Relaxed structures from a DFT study of Sb on Al's site at the Sb core of the 30° Shockley partial in AlSb (F-43m)

They can include metastable forms and reference structures, such as a clean host or a free molecule. Learned potentials proposed many of the starting structures, and made any amorphous part.

The defect in the dipole's cell (Al287Sb289, charge +1, net moment 1 μB), relaxed in r2SCAN:
576
Lattice="23.3494 -21.4254 1.0394 22.1577 21.4254 -0.9375 0 0 17.4789" pbc="T T T"
Sb 13.621 10.255 -0.405
Al 16.164 11.134 -0.266
Al 31.299 11.137 -0.33
Sb 18.741 6.687 -0.217
Sb 26.317 6.667 -0.182
Al 21.272 7.565 -0.18
Al 28.832 7.55 -0.24
Sb 21.238 10.239 -0.192
Sb 28.796 10.224 -0.243
Al 23.764 11.121 -0.186
Sb 16.189 13.814 -0.236
Al 18.728 14.698 -0.157
Al 26.281 14.68 -0.178
Al 26.394 3.995 -0.123
Sb 23.762 13.798 -0.144
Sb 18.794 17.374 -0.062
Sb 26.304 17.362 -0.088
Al 24.011 0.434 0.032
Al 16.605 0.463 0.019
Al 21.33 18.281 -0.034
Sb 14.148 -0.485 0.073
Al 29.277 -3.118 0.248
Al 14.16 -3.171 0.267
Sb 34.47 -3.909 0.412
Al 11.697 -6.893 0.477
Al 34.45 -6.612 0.52
Sb 11.732 -4.26 0.45
Sb 9.141 -7.629 0.645
Al 6.661 -3.198 0.776
Al 37.03 -3.066 0.909
Sb 6.721 -0.474 0.891
Al 4.261 0.508 1.09
Sb 44.896 -0.463 1.171
Al 42.396 0.449 1.233
Sb 4.599 3.159 1.328
Al 7.152 4.03 1.346
Sb 37.198 -0.407 1.367
Sb 7.245 6.703 1.492
Al 37.582 4.077 1.614
Sb 10.588 -0.768 1.721
Sb 37.625 6.739 1.651
Al 9.801 7.554 1.69
Sb 12.451 3.08 1.818
Sb 35.076 3.257 1.806
Al 32.592 7.615 1.801
Sb 32.575 10.277 1.828
Al 12.352 11.175 1.756
Al 14.988 4.012 1.946
Sb 14.921 6.686 1.861
Sb 30.1 6.677 1.936
Sb 17.437 10.247 1.932
Al 30.166 4 2.001
Sb 22.535 6.672 2.013
Al 17.46 7.571 1.955
Al 25.057 7.555 2.004
Sb 25.021 10.23 1.995
Al 19.971 11.129 1.99
Al 27.54 11.111 1.951
Sb 19.982 13.806 2.031
Sb 27.529 13.787 1.991
Sb 32.746 -0.454 2.115
Sb 20.086 3.116 2.06
Sb 27.66 3.106 2.065
Al 22.61 3.999 2.075
Al 22.509 14.694 2.051
Sb 22.558 17.372 2.147
Al 25.078 18.273 2.126
Sb 25.311 -0.459 2.211
Al 20.249 0.448 2.231
Al 27.821 0.434 2.175
Al 12.885 0.464 2.204
Sb 17.739 -0.449 2.272
Sb 20.401 -18.297 2.395
Al 22.917 -17.386 2.358
Sb 22.993 -14.712 2.438
Al 25.516 -13.814 2.447
Al 22.997 -6.687 2.44
Sb 22.937 -4.014 2.364
Al 17.888 -3.122 2.386
Al 25.459 -3.129 2.373
Al 17.976 -13.806 2.501
Sb 17.983 -11.135 2.525
Sb 25.55 -11.14 2.477
Al 28.082 -10.258 2.526
Al 20.498 -10.247 2.477
Sb 20.477 -7.575 2.454
Sb 28.079 -7.582 2.494
Al 15.429 -6.708 2.534
Sb 15.385 -4.031 2.474
Sb 30.571 -4.011 2.475
Al 33.097 -3.077 2.528
Al 30.611 -6.687 2.576
Al 10.424 -3.325 2.572
Al 35.059 0.718 2.616
Sb 33.173 -11.177 2.685
Al 12.942 -10.294 2.666
Sb 12.93 -7.628 2.696
Sb 35.722 -7.554 2.737
Al 7.88 -6.753 2.848
Sb 7.899 -4.07 2.929
Al 38.271 -6.7 2.978
Sb 38.328 -4.022 3.069
Al 40.889 -3.144 3.17
Sb 8.288 0.354 3.188
Sb 3.065 -0.465 3.252
Al 0.57 0.463 3.302
Sb 41.154 -0.475 3.4
Al 38.656 0.398 3.503
Sb 8.479 3.228 3.577
Sb 38.806 3.099 3.748
Sb 11.077 6.622 3.912
Al 36.372 7.606 3.855
Al 11.129 3.921 3.958
Al 33.874 4.176 4.002
Sb 33.834 6.816 3.992
Al 13.623 7.557 4.024
Sb 13.617 10.25 3.967
Al 31.315 11.133 4.032
Al 28.84 7.563 4.125
Sb 28.804 10.237 4.125
Al 16.159 11.137 4.106
Sb 16.177 13.82 4.138
Sb 16.266 3.114 4.17
Sb 31.432 3.105 4.172
Al 18.804 4.002 4.227
Al 26.395 3.996 4.243
Sb 18.731 6.676 4.155
Sb 26.326 6.67 4.185
Al 21.264 7.558 4.191
Sb 21.235 10.233 4.176
Al 23.76 11.118 4.184
Sb 23.763 13.795 4.224
Al 18.717 14.698 4.219
Al 26.283 14.678 4.194
Al 31.527 0.409 4.325
Sb 23.883 3.108 4.268
Sb 18.772 17.374 4.321
Sb 26.318 17.36 4.283
Al 21.305 18.281 4.345
Sb 21.545 -0.454 4.403
Sb 29.027 -0.462 4.405
Al 24.05 0.438 4.387
Al 16.415 0.45 4.424
Sb 24.159 -18.286 4.541
Al 21.669 -3.124 4.539
Sb 13.878 -0.471 4.532
Al 19.146 -17.399 4.596
Al 26.684 -17.361 4.557
Sb 26.777 -14.693 4.639
Al 21.732 -13.82 4.631
Sb 24.265 -7.579 4.634
Al 19.217 -6.691 4.64
Sb 19.158 -4.019 4.567
Sb 26.738 -4.024 4.581
Al 14.113 -3.142 4.649
Al 29.263 -3.124 4.624
Sb 19.217 -14.72 4.669
Al 29.318 -13.82 4.709
Sb 21.755 -11.144 4.659
Sb 29.365 -11.14 4.726
Al 16.726 -10.256 4.72
Al 24.277 -10.252 4.658
Sb 16.705 -7.586 4.703
Al 26.794 -6.696 4.665
Sb 14.221 -11.163 4.818
Al 31.906 -10.25 4.845
Sb 31.923 -7.557 4.786
Sb 34.488 -3.908 4.777
Al 11.634 -6.699 4.862
Al 34.457 -6.612 4.886
Sb 11.601 -3.994 4.864
Sb 9.139 -7.62 5.011
Al 6.681 -3.199 5.174
Al 35.119 0.717 5.231
Al 37.07 -3.1 5.258
Al 4.279 0.503 5.443
Sb 6.735 -0.515 5.519
Sb 44.818 -0.461 5.57
Al 42.318 0.45 5.641
Sb 37.433 -0.474 5.715
Sb 4.6 3.154 5.697
Al 7.154 4.017 5.811
Sb 7.246 6.696 5.859
Al 37.609 4.078 5.951
Sb 37.635 6.739 6.018
Sb 35.12 3.233 6.13
Al 9.801 7.552 6.067
Al 12.35 11.176 6.127
Sb 12.413 3.049 6.228
Sb 14.906 6.666 6.238
Al 32.586 7.625 6.203
Sb 32.572 10.285 6.21
Al 14.965 3.985 6.326
Al 30.155 4.005 6.337
Sb 30.094 6.681 6.304
Al 17.449 7.559 6.325
Sb 17.432 10.237 6.299
Al 27.535 11.102 6.322
Sb 20.092 3.115 6.427
Sb 27.652 3.106 6.434
Al 22.614 3.998 6.443
Sb 22.536 6.67 6.38
Al 25.058 7.551 6.37
Sb 25.017 10.224 6.364
Al 19.968 11.121 6.359
Sb 19.982 13.798 6.397
Sb 27.519 13.774 6.366
Al 22.508 14.69 6.418
Sb 32.966 -0.394 6.468
Sb 22.558 17.368 6.508
Al 25.075 18.277 6.489
Sb 17.768 -0.457 6.571
Sb 25.28 -0.464 6.601
Al 20.27 0.446 6.561
Al 27.78 0.434 6.575
Al 22.901 -17.383 6.736
Sb 22.933 -4.017 6.739
Al 17.89 -3.128 6.74
Al 25.454 -3.132 6.746
Sb 20.382 -18.296 6.77
Sb 22.987 -14.709 6.811
Al 25.51 -13.806 6.827
Sb 25.55 -11.133 6.848
Al 20.5 -10.248 6.849
Sb 20.476 -7.575 6.829
Al 22.995 -6.689 6.813
Sb 15.389 -4.04 6.817
Sb 30.596 -3.989 6.838
Al 12.666 0.424 6.78
Al 17.982 -13.804 6.868
Sb 17.985 -11.134 6.897
Al 28.085 -10.249 6.899
Sb 28.088 -7.571 6.864
Al 15.435 -6.715 6.888
Al 30.624 -6.671 6.944
Al 33.128 -3.042 6.885
Al 12.942 -10.297 6.999
Sb 12.933 -7.634 6.988
Sb 33.172 -11.179 7.054
Sb 35.716 -7.553 7.11
Al 7.874 -6.785 7.224
Al 10.376 -3.282 7.17
Sb 7.873 -4.123 7.331
Al 38.263 -6.696 7.36
Sb 38.308 -4.016 7.467
Al 40.866 -3.134 7.555
Sb 3.058 -0.461 7.602
Al 0.573 0.466 7.651
Al 8.005 0.504 7.667
Sb 10.369 -0.665 7.8
Sb 41.057 -0.458 7.825
Al 38.551 0.473 7.963
Sb 8.467 3.129 7.984
Sb 38.787 3.147 8.133
Al 36.369 7.608 8.219
Al 11.07 3.94 8.332
Al 33.872 4.053 8.344
Sb 11.073 6.634 8.289
Sb 33.859 6.725 8.349
Sb 13.618 10.253 8.336
Al 13.616 7.562 8.396
Al 31.301 11.129 8.407
Sb 16.289 3.114 8.537
Sb 31.397 3.132 8.53
Sb 18.739 6.684 8.523
Al 28.832 7.548 8.499
Sb 21.236 10.236 8.547
Sb 28.796 10.221 8.496
Al 16.162 11.132 8.474
Sb 16.186 13.812 8.504
Al 31.613 0.47 8.611
Sb 23.88 3.104 8.641
Al 18.815 4.013 8.593
Al 26.394 3.994 8.616
Sb 26.317 6.666 8.557
Al 21.269 7.563 8.559
Al 23.761 11.119 8.553
Sb 23.758 13.795 8.595
Al 18.725 14.696 8.584
Al 26.275 14.681 8.563
Sb 29.106 -0.452 8.739
Sb 18.788 17.372 8.68
Sb 26.298 17.359 8.652
Al 21.322 18.279 8.713
Sb 14.127 -0.494 8.84
Sb 21.502 -0.454 8.78
Al 24.013 0.433 8.768
Al 16.584 0.457 8.764
Sb 24.159 -18.285 8.908
Al 26.687 -17.37 8.934
Sb 19.144 -4.017 8.937
Sb 26.749 -4.015 8.947
Al 21.657 -3.124 8.909
Al 19.144 -17.392 8.976
Sb 19.215 -14.715 9.042
Sb 26.779 -14.699 9.008
Al 21.731 -13.818 9.006
Sb 21.759 -11.142 9.03
Al 24.28 -10.249 9.031
Sb 24.271 -7.575 9.004
Al 19.205 -6.691 9.01
Al 26.8 -6.69 9.033
Al 14.152 -3.176 9.015
Al 29.277 -3.118 8.987
Al 29.322 -13.826 9.084
Sb 29.364 -11.144 9.095
Al 16.715 -10.26 9.089
Sb 16.691 -7.587 9.074
Sb 14.2 -11.147 9.182
Al 31.904 -10.252 9.215
Sb 31.918 -7.559 9.156
Al 11.692 -6.877 9.222
Sb 11.721 -4.244 9.216
Sb 34.47 -3.909 9.152
Al 34.45 -6.611 9.26
Sb 9.144 -7.64 9.383
Al 6.643 -3.164 9.527
Al 37.03 -3.065 9.649
Sb 6.685 -0.472 9.741
Al 4.241 0.496 9.819
Sb 44.872 -0.465 9.936
Al 42.379 0.45 9.985
Sb 37.201 -0.406 10.109
Sb 4.607 3.151 10.069
Al 7.172 4.025 10.16
Sb 7.242 6.7 10.242
Al 37.582 4.076 10.353
Sb 37.625 6.737 10.389
Al 9.795 7.558 10.44
Sb 35.076 3.257 10.546
Al 32.592 7.611 10.54
Al 12.351 11.177 10.497
Sb 12.453 3.077 10.559
Sb 14.921 6.686 10.602
Sb 32.575 10.272 10.566
Sb 10.448 -0.676 10.733
Al 14.984 4.01 10.683
Al 30.165 3.998 10.74
Sb 30.1 6.675 10.675
Al 17.46 7.571 10.694
Al 25.056 7.554 10.743
Sb 17.437 10.248 10.672
Sb 25.019 10.227 10.733
Al 19.971 11.129 10.73
Al 27.537 11.107 10.69
Sb 27.527 13.78 10.728
Sb 20.089 3.115 10.799
Sb 27.66 3.105 10.804
Al 22.611 3.999 10.814
Sb 22.535 6.671 10.752
Sb 19.983 13.806 10.771
Al 22.51 14.695 10.79
Sb 25.311 -0.46 10.949
Sb 32.747 -0.454 10.855
Al 27.822 0.433 10.913
Sb 22.561 17.372 10.886
Al 25.081 18.28 10.864
Sb 17.755 -0.453 10.999
Al 12.836 0.447 10.954
Al 20.259 0.447 10.964
Sb 20.395 -18.296 11.138
Al 22.91 -17.383 11.107
Sb 22.937 -4.015 11.102
Al 17.893 -3.126 11.122
Al 25.459 -3.129 11.111
Sb 22.99 -14.71 11.182
Al 17.975 -13.807 11.241
Al 25.514 -13.813 11.198
Sb 25.549 -11.139 11.22
Al 20.498 -10.248 11.217
Sb 20.478 -7.576 11.193
Sb 28.078 -7.58 11.235
Al 22.997 -6.687 11.179
Sb 15.394 -4.041 11.209
Sb 30.571 -4.011 11.214
Sb 17.983 -11.137 11.263
Al 28.081 -10.256 11.27
Al 15.434 -6.716 11.27
Al 30.611 -6.686 11.316
Al 10.407 -3.298 11.328
Al 33.096 -3.076 11.268
Sb 33.172 -11.174 11.426
Al 12.945 -10.307 11.398
Sb 12.938 -7.646 11.421
Al 35.06 0.718 11.357
Sb 35.722 -7.553 11.477
Al 7.88 -6.768 11.581
Al 38.271 -6.699 11.719
Sb 7.896 -4.102 11.651
Sb 38.328 -4.021 11.81
Al 8.183 0.453 11.777
Al 40.889 -3.144 11.914
Sb 3.072 -0.461 12.003
Al 0.58 0.463 12.055
Sb 41.15 -0.475 12.154
Al 38.653 0.399 12.251
Sb 8.514 3.083 12.312
Sb 38.803 3.1 12.49
Sb 11.085 6.623 12.65
Al 36.372 7.603 12.594
Al 11.092 3.923 12.675
Al 33.873 4.176 12.742
Sb 33.833 6.816 12.733
Sb 13.62 10.254 12.706
Al 13.622 7.561 12.762
Al 16.161 11.14 12.845
Al 31.315 11.127 12.772
Sb 16.273 3.116 12.905
Sb 31.431 3.104 12.912
Sb 18.736 6.679 12.893
Sb 26.326 6.669 12.924
Al 21.267 7.561 12.93
Al 28.84 7.561 12.864
Sb 21.239 10.237 12.915
Sb 28.803 10.234 12.863
Al 23.764 11.123 12.922
Sb 16.181 13.823 12.878
Al 26.292 14.69 12.929
Sb 23.884 3.108 13.008
Al 18.808 4.005 12.965
Al 26.395 3.995 12.983
Sb 23.772 13.801 12.962
Al 18.721 14.7 12.959
Sb 26.345 17.372 13.013
Sb 21.55 -0.454 13.14
Sb 29.025 -0.462 13.145
Al 24.053 0.438 13.125
Al 31.525 0.408 13.064
Al 16.45 0.452 13.15
Sb 18.778 17.376 13.062
Al 21.313 18.281 13.085
Sb 13.934 -0.48 13.233
Sb 24.164 -18.286 13.282
Al 19.143 -17.398 13.339
Al 26.697 -17.377 13.3
Sb 19.162 -4.02 13.305
Sb 26.737 -4.023 13.32
Al 21.672 -3.124 13.278
Sb 19.215 -14.719 13.411
Sb 26.782 -14.703 13.383
Al 21.73 -13.819 13.375
Sb 21.753 -11.143 13.401
Al 24.276 -10.251 13.4
Sb 16.707 -7.589 13.443
Sb 24.263 -7.577 13.375
Al 19.218 -6.692 13.379
Al 26.792 -6.695 13.405
Al 14.122 -3.152 13.382
Al 29.262 -3.123 13.364
Al 29.321 -13.817 13.454
Sb 29.364 -11.137 13.468
Al 16.727 -10.259 13.459
Sb 31.922 -7.555 13.526
Sb 34.488 -3.907 13.517
Sb 14.223 -11.168 13.555
Al 31.905 -10.247 13.585
Al 11.645 -6.734 13.587
Al 34.457 -6.611 13.626
Sb 11.623 -4.044 13.57
Sb 9.141 -7.63 13.746
Al 6.71 -3.163 13.877
Al 37.069 -3.099 13.998
Sb 6.965 -0.476 14.004
Al 35.116 0.718 13.972
Al 4.443 0.464 14.13
Sb 44.835 -0.462 14.322
Al 42.331 0.45 14.39
Sb 4.644 3.134 14.424
Sb 37.428 -0.474 14.459
Al 7.201 4.005 14.485
Sb 7.257 6.686 14.593
Al 37.607 4.08 14.694
Sb 37.633 6.741 14.76
Al 9.804 7.555 14.797
Sb 12.425 3.061 14.94
Sb 35.119 3.234 14.871
Al 32.585 7.626 14.945
Al 12.352 11.179 14.865
Sb 14.914 6.674 14.973
Sb 30.094 6.681 15.044
Sb 17.437 10.243 15.038
Sb 32.571 10.285 14.953
Al 14.97 3.994 15.058
Al 30.155 4.005 15.077
Sb 22.537 6.672 15.12
Al 17.455 7.565 15.063
Al 25.059 7.552 15.109
Sb 25.018 10.225 15.102
Al 19.973 11.126 15.098
Al 27.536 11.102 15.06
Sb 19.99 13.803 15.136
Sb 27.521 13.775 15.102
Sb 32.963 -0.393 15.208
Sb 20.093 3.116 15.166
Sb 27.651 3.106 15.175
Al 22.615 4 15.183
Al 22.517 14.696 15.154
Sb 22.577 17.375 15.245
Al 25.1 18.282 15.215
Sb 17.784 -0.456 15.307
Sb 25.278 -0.463 15.342
Al 20.282 0.448 15.301
Al 27.778 0.434 15.316
Al 12.739 0.439 15.444
Sb 20.386 -18.296 15.51
Al 22.906 -17.386 15.474
Sb 22.932 -4.015 15.48
Al 17.896 -3.127 15.478
Al 25.453 -3.131 15.486
Sb 22.988 -14.711 15.552
Al 17.98 -13.802 15.609
Al 25.512 -13.809 15.563
Sb 17.983 -11.133 15.639
Sb 25.551 -11.134 15.588
Al 20.498 -10.246 15.59
Al 28.084 -10.247 15.638
Sb 20.475 -7.574 15.571
Sb 28.087 -7.569 15.604
Al 15.438 -6.718 15.628
Al 22.994 -6.687 15.554
Sb 15.397 -4.043 15.553
Sb 30.595 -3.989 15.579
Al 33.127 -3.042 15.625
Al 12.945 -10.307 15.739
Sb 12.939 -7.647 15.724
Al 30.623 -6.67 15.684
Sb 33.175 -11.177 15.792
Sb 35.718 -7.551 15.849
Al 10.398 -3.34 15.849
Al 7.875 -6.785 15.956
Sb 7.878 -4.12 16.042
Al 38.265 -6.695 16.099
Sb 38.31 -4.015 16.207
Al 40.869 -3.134 16.294
Sb 10.448 -0.707 16.311
Sb 3.164 -0.457 16.302
Al 8.089 0.489 16.271
Al 0.647 0.458 16.377
Sb 41.057 -0.458 16.564
Al 38.552 0.474 16.703
Sb 8.493 3.114 16.691
Sb 38.788 3.148 16.873
Sb 11.08 6.632 17.019
Al 36.368 7.612 16.963
Al 11.085 3.937 17.052
Al 33.871 4.055 17.085
Sb 33.858 6.726 17.091
Al 13.62 7.563 17.13
Sb 16.289 3.119 17.273
Sb 31.396 3.133 17.27
Al 18.816 4.016 17.332
Al 31.612 0.47 17.352
Sb 23.879 3.105 17.381
Sb 21.499 -0.452 17.526
Sb 29.104 -0.452 17.479
Sb 24.177 -18.289 17.64
Al 26.705 -17.379 17.642
Al 19.146 -17.392 17.715
Sb 26.787 -14.706 17.74
Al 21.731 -13.818 17.744
Sb 24.271 -7.574 17.743
Sb 19.142 -4.014 17.68
Sb 26.748 -4.015 17.688
Al 21.656 -3.122 17.651
Sb 19.215 -14.715 17.782
Al 29.327 -13.827 17.804
Sb 21.758 -11.142 17.77
Sb 29.366 -11.145 17.832
Al 16.714 -10.257 17.831
Al 24.28 -10.248 17.769
Sb 16.689 -7.583 17.818
Al 19.203 -6.688 17.752
Al 26.799 -6.689 17.773
Sb 14.198 -11.143 17.929
Sb 31.918 -7.559 17.896
Al 31.905 -10.252 17.951
